Computed values

Compound & Case & Method & Remark & 0 K thermochemical limit for the reaction [eV] \\
\hline
gas-phase dissociative ionization e⁻ + GaMe2(NMe3) → GaMe(NMe3)⁺ + CH3 + 2 e⁻ & - & ωB97M-V//ωB97X-D3(BJ) & not checked against measurements & 8.04 \\
gas-phase dissociative electron attachment e⁻ + PCl2(NHMe) → PCl(NHMe)⁻ + Cl & - & B2GP-PLYP-D3(BJ)//ωB97X-D3(BJ) & not checked against measurements & 2.28 \\
electron-impact fragmentation of InF2 gas into the cation InF⁺ and the atomic anion F⁻ & - & PBE0-D3(BJ)//ωB97X-D3(BJ) & not checked against measurements & 9.22 \\
gas-phase dissociative ionization e⁻ + Rh(MeCp)(CO)2 → Rh(MeCp)(CO) + CO⁺ + 2 e⁻ & - & B2GP-PLYP-D3(BJ)//ωB97X-D3(BJ) & not checked against measurements; a ground state's spin is unsure & 16.50 \\
gas-phase dissociative electron attachment e⁻ + Rh(PMe3) → Rh⁻ + PMe3 & - & CCSD(T)//ωB97X-D3(BJ) & not checked against measurements; an atom's spin-orbit lowering may be too small & 1.13 \\
gas-phase dissociative ionization e⁻ + 4-NCC6H4NH2 → C6H6N⁺ (SMILES Nc1cc[c]cc1) + CN + 2 e⁻ & parent molecule: 4-aminobenzonitrile & CCSD(T)//ωB97X-D3(BJ) & - & 13.56 \\
gas-phase dissociative ionization e⁻ + HfCl3(NHtBu) → HfCl3 + NHtBu⁺ (rearranged) + 2 e⁻ & - & ωB97M-V//ωB97X-D3(BJ) & not checked against measurements & 9.48 \\
gas-phase ion-pair formation e⁻ + GeMe3(OMe) → GeMe2(OMe)⁺ + CH3⁻ + e⁻ & - & B2GP-PLYP-D3(BJ)//ωB97X-D3(BJ) & not checked against measurements & 9.68 \\
gas-phase dissociative ionization e⁻ + BuPO3H2 → nBu + PO(OH)2⁺ + 2 e⁻ & parent molecule: butylphosphonic acid & PBE0-D3(BJ)//ωB97X-D3(BJ) & not checked against measurements & 11.93 \\
gas-phase dissociative ionization e⁻ + SiH2MeCl → SiH2Cl⁺ + CH3 + 2 e⁻ & - & r2SCAN-D4//ωB97X-D3(BJ) & not checked against measurements & 11.61 \\
the gas-phase dissociative ionization e⁻ + SrF2 → SrF + F⁺ + 2 e⁻ & - & B2GP-PLYP-D3(BJ)//ωB97X-D3(BJ) & not checked against measurements & 23.20 \\
gas-phase dissociative electron attachment e⁻ + GeH3(OiPr) → GeH2(OiPr)⁻ + H & - & r2SCAN-D4//ωB97X-D3(BJ) & not checked against measurements & 1.59 \\
the gas-phase dissociative ionization e⁻ + AsH(tBu) → As(tBu) + H⁺ + 2 e⁻ & - & B2GP-PLYP-D3(BJ)//ωB97X-D3(BJ) & not checked against measurements & 16.42 \\
the gas-phase dissociative ionization e⁻ + PhEt → CH2Ph⁺ + CH3 + 2 e⁻ & parent molecule: ethylbenzene & PBE0-D3(BJ)//ωB97X-D3(BJ) & - & 10.47 \\
gas-phase dissociative ionization e⁻ + HfCl3(OSiMe3) → HfCl2(OSiMe3) + Cl⁺ + 2 e⁻ & - & PBE0-D3(BJ)//ωB97X-D3(BJ) & not checked against measurements & 18.24 \\
the gas-phase dissociative ionization e⁻ + triaz → (CH3)2CHNN⁺ (as loosely held pieces) + NiPr + 2 e⁻ & parent molecule: the neutral radical of the 1,3-diisopropyltriazenido ligand & ωB97M-V//ωB97X-D3(BJ) & not checked against measurements & 8.00 \\
dissociation of an isolated SiCl2BrI molecule into SiCl2Br and I⁻ upon capture of a free electron & - & ωB97M-V//ωB97X-D3(BJ) & not checked against measurements & 0.10 \\
the gas-phase dissociative ionization e⁻ + BFI2 → BFI⁺ + I + 2 e⁻ & - & B2GP-PLYP-D3(BJ)//ωB97X-D3(BJ) & not checked against measurements & 10.72 \\
gas-phase dissociative ionization e⁻ + InMe(CF3) → In(CF3)⁺ + CH3 + 2 e⁻ & - & B2GP-PLYP-D3(BJ)//ωB97X-D3(BJ) & not checked against measurements & 8.86 \\
dissociative ionization of gaseous MgF(NH2) into Mg(NH2) + F⁺ + 2 e⁻ by electron impact & - & CCSD(T)//ωB97X-D3(BJ) & not checked against measurements & 23.47 \\
electron-impact fragmentation of WOCl4(C2H4) gas into the cation WOCl3(C2H4)⁺ and the atomic anion Cl⁻ & - & PBE0-D3(BJ)//ωB97X-D3(BJ) & not checked against measurements & 7.05 \\
the gas-phase dissociative electron attachment e⁻ + HfH → Hf + H⁻ & - & r2SCAN-D4//ωB97X-D3(BJ) & not checked against measurements; an atom's spin-orbit lowering may be too small & 2.13 \\
dissociative ionization of gaseous P(O)H2 into P(O)H + H⁺ + 2 e⁻ by electron impact & - & CCSD(T)//ωB97X-D3(BJ) & not checked against measurements & 15.60 \\
the gas-phase dissociative ionization e⁻ + CF3CF=CH2 → CF3CFCH⁺ (rearranged) + H + 2 e⁻ & parent molecule: 2,3,3,3-tetrafluoropropene & ωB97M-V//ωB97X-D3(BJ) & - & 12.66 \\